PBEsol+DMFT gives FePt3Ni8 (space group P2/m) (-3% biaxial strain in the (100) plane) a largest local d moment surviving at long times in the paramagnet of 2.565 μ_B and a maximum equal-time d-shell moment of 2.796 μ_B.
PBEsol+DMFT gives orthorhombic MnGaNO (space group #29) (remark: not the ground state) a largest local d moment surviving at long times in the paramagnet of 4.807 μ_B and a maximum equal-time d-shell moment of 4.827 μ_B.
PBEsol+DMFT predicts that orthorhombic TaRhCoPt (space group #47) (+1% uniaxial strain along [001], other dimensions held) has a largest local d moment surviving at long times in the paramagnet of 0.401 μ_B, a maximum equal-time d-shell moment of 1.494 μ_B and a quasiparticle mass enhancement of 1.499.
PBEsol+DMFT predicts that MoO2 (space group Pa-3) (on the lattice of RuO2) has a largest local d moment surviving at long times in the paramagnet of 1.299 μ_B, a maximum equal-time d-shell moment of 1.997 μ_B and a quasiparticle mass enhancement of 3.282.
PBEsol+DMFT gives monoclinic FePt₅ (space group #12) (+2% biaxial strain in the (100) plane) a largest local d moment surviving at long times in the paramagnet of 2.868 μ_B and a maximum equal-time d-shell moment of 3.012 μ_B.
PBEsol+DMFT predicts that rhombohedral Al₂VCr₂N₅ (space group #160) has a largest local d moment surviving at long times in the paramagnet of 2.824 μ_B and a maximum equal-time d-shell moment of 3.039 μ_B.
PBEsol+DMFT gives L12 Pd₃Sn (space group #221) (-3% biaxial strain in the (111) plane) a largest local d moment surviving at long times in the paramagnet of 0.000 μ_B, a maximum equal-time d-shell moment of 0.673 μ_B and a quasiparticle mass enhancement of 1.025.
PBEsol+DMFT predicts that orthorhombic Co₅Ni (space group #65) (-0.8% uniaxial strain along [100]) has a largest local d moment surviving at long times in the paramagnet of 0.931 μ_B, a maximum equal-time d-shell moment of 1.660 μ_B and a quasiparticle mass enhancement of 2.475.